First-principles data

Within DFT (r2SCAN), a vacancy on Al's site in aluminum arsenide (q = -3) (remark: a lower structure may have been missed; this charge state may not be the stable one) is found to have a vacancy–As distance (4 nearest As atoms) of 2.25 Å.